Computed values

A (10-10) slab of AlCu3Nb2 (P6_3/mmc) (slab thickness = 8.5 Å) was studied in r²SCAN+D3(BJ), where its net moment equals 0.08 μB per atom. Within LDA, TmS (thulium monosulfide) (Fm-3m) is found to have a net moment of 0.58 μB per atom. A (11-20) slab of Fe3Ga2 (R-3m) (slab thickness = 6.1 Å) was studied in vdW-DF-cx, where its net moment equals 1.37 μB per atom. A (001) film of Pd2Ni (about 12 Å thick ({110} on the underlying cubic axes), with Pt for the outermost Pd) was studied in r²SCAN, where its net moment equals 0.61 μB per atom.